Calculated properties

When TaSb3O8 [P-1] is calculated with r2SCAN+rVV10, the compression modulus is 93 GPa.
When EuZnIn [Pnma, no. 62] is calculated with r²SCAN, the compression modulus is 47 GPa.
When LaMg2Sb2 [P-3m1] is calculated with r2SCAN+rVV10, the compression modulus is 54 GPa.
We ran r2SCAN+rVV10 on Zn2AuInTe4 [Pc, no. 7] and found that its compression modulus is 51 GPa.
We ran r²SCAN on TlCuCd2Sb2Se2S4 [Pmn21, no. 31] and found that its compression modulus is 12 GPa.
We ran r²SCAN on LaCu2Be2C [I4/mmm, no. 139] and found that its compression modulus is 105 GPa.
When Tl4WO5 [P1] (no spin) is calculated with r2SCAN+rVV10, the compression modulus is 19 GPa.
When Mg2MnAu3Sb3 [I-4m2, no. 119] is calculated with r²SCAN, the compression modulus is 82 GPa.
When Ca2YTe3 [P4/nmm, no. 129] is calculated with r2SCAN+rVV10, the compression modulus is 49 GPa.
When TiAu4 [I4/m] is calculated with r²SCAN, the compression modulus is 158 GPa.
When 9R-elemental silicon [R-3m, no. 166] is calculated with r²SCAN, the compression modulus is 97 GPa. Experimentally, Si (diamond, Fd-3m) has a bulk modulus of 98.8 GPa.
We ran r2SCAN+rVV10 on Ag3Cd3Ga11Te20 [R3, no. 146] and found that its compression modulus is 29 GPa.
When WB2S4 [R-3m] is calculated with r2SCAN+rVV10, the compression modulus is 60 GPa.
We ran r2SCAN+U on LiCuO2 [P63/m, no. 176] and found that its compression modulus is 40 GPa.
When aluminium diboride [R-3m, no. 166] is calculated with r²SCAN, the compression modulus is 180 GPa. In experiments on AlB2 (P6/mmm), the bulk modulus is 170 GPa.
We ran r2SCAN+rVV10 on FeAsSe [P21/c, no. 14] and found that its compression modulus is 137 GPa.